Ta2VPd9 (P4/mmm), neutral Pd vacancy (site 2 of 4), 24-atom cell by HSE06 (remark: not the ground state) -> total magnetization of the cell 6.984 μ_B, maximum spin magnetic moment on a single atom 2.555 μ_B